[PET-MAD] PtPb2 (Fm-3m), (110)-oriented surface: transition-state energy for splitting H2S by a learned potential, which relaxed the structures = -0.11 eV, adsorption energy of whole H2S by a learned potential, which relaxed the structures = -0.54 eV, energy of H2S's fragments side by side by a learned potential, which relaxed the structures = -0.80 eV